DFT (HSE06) run on lithium copper oxide (LiCuO₂) (R3̄m) finished: HSE06 generalized Kohn–Sham gap underlying the G₀W₀ calculation = 2.40 eV
DFT (HSE06) run on iron molybdenum oxide (FeMoO₃) (R3̄), start: HSE06 finished: HSE06 generalized Kohn–Sham gap underlying the G₀W₀ calculation = 1.19 eV
DFT (HSE06) run on Ni₆MnFe₂Si₃O₁₆ (R3m), start: HSE06 finished: HSE06 generalized Kohn–Sham gap underlying the G₀W₀ calculation = 2.03 eV
DFT (HSE06) run on ZnVO3 (C2/c) finished: HSE06 generalized Kohn–Sham gap underlying the G₀W₀ calculation = 1.88 eV
DFT (HSE06) run on Cu2In2O5 (P21212), start: HSE06 finished: HSE06 generalized Kohn–Sham gap underlying the G₀W₀ calculation = 2.45 eV
DFT (HSE06) run on LaCu2O4 (C2/c) finished: HSE06 generalized Kohn–Sham gap underlying the G₀W₀ calculation = 1.50 eV
DFT (HSE06) run on BiMnO3 (C2/c), start: HSE06 finished: HSE06 generalized Kohn–Sham gap underlying the G₀W₀ calculation = 0.87 eV
DFT (HSE06) run on manganese fluoride (MnF₆) (P1̄) finished: HSE06 generalized Kohn–Sham gap underlying the G₀W₀ calculation = 1.95 eV
DFT (HSE06) run on iron oxide (FeO) (Immm), start: HSE06 finished: HSE06 generalized Kohn–Sham gap underlying the G₀W₀ calculation = 2.02 eV
DFT (HSE06) run on Cu₂ZnMn(AsO₄)₂ (P1) finished: HSE06 generalized Kohn–Sham gap underlying the G₀W₀ calculation = 1.73 eV
DFT (HSE06) run on Cu₂Zn₂MnSnO₆ (Pm), start: HSE06 finished: HSE06 generalized Kohn–Sham gap underlying the G₀W₀ calculation = 1.47 eV
DFT (HSE06) run on iron oxide (Fe₃O₄) (Imma), start: HSE06 finished: HSE06 generalized Kohn–Sham gap underlying the G₀W₀ calculation = 0.85 eV